Calculated properties

Formula	Space group	Case	Theory	Net spin on the atom (in its Voronoi cell) [electrons]
monoclinic HfO2	P21/c	S on O's site next to Zr on Hf's site, charge -1, spin 1/2, on the O site with 3 Hf at a mean 2.08 Å, about C1 symmetry, nucleus: Hf with 7 O at 2.05 to 2.26 Å, 5.6 Å from the atom with the most spin	r2SCAN on HSE06 geometries	0.004